We ran HSE06+D3 on a two-dimensional crystal of Bi2STeI2 [Pm] (N = 2 layers) and found that its calculated band gap is 1.62 eV. We ran HSEsol on Ba2ZnH6 [Fmmm] and found that its calculated band gap is 2.48 eV. When V2ZnN [R-3m] is calculated with HSE06 hybrid DFT, the calculated band gap is 0.00 eV. We ran DFT (PBEsol) on a (110) slab of LaY2Cu [P4/mmm] (film thickness 4.9 Å) and found that its calculated band gap is 0.00 eV. We ran HSE06 hybrid DFT on MgPb2HgSe4 [I-42m] and found that its calculated band gap is 1.13 eV. When a (110) slab of Y3CuZn2 [P4/mmm] (film thickness 9.8 Å) is calculated with HSE06 hybrid DFT, the calculated band gap is 0.00 eV. When HfNi2B2 [I4/mmm] is calculated with HSE06 hybrid DFT, the calculated band gap is 0.00 eV. We ran DFT (PBEsol) on the (110) surface of Ta2VW3 [P4/mmm] (6.7 Å film) and found that its calculated band gap is 0.00 eV. When Pt5Zn [P4/mmm] is calculated with HSE06 hybrid DFT, the calculated band gap is 0.00 eV. When a (001) slab of strontium metavanadate [C2/c] (film thickness 5.6 Å) is calculated with HSE06 hybrid DFT, the calculated band gap is 4.30 eV. We ran HISS on a thin (110)-oriented layer of CrMnAl2 (roughly 10 angstroms thick) and found that its calculated band gap is 0.00 eV. When the (110) surface of TaV4Mo5 [P4/mmm] (8.7 Å film) is calculated with HSE06 hybrid DFT, the calculated band gap is 0.00 eV.